{"formula": "perovskite gadolinium manganite", "xc": "r2SCAN+U+rVV10", "shear modulus [GPa]": 77, "elastic modulus [GPa]": 200}
{"formula": "CsY2CuS4 (cesium yttrium copper sulfide)", "sg": "Cmcm", "xc": "DD-RSH-CAM with spin-orbit coupling", "calculated band gap [eV]": 2.6}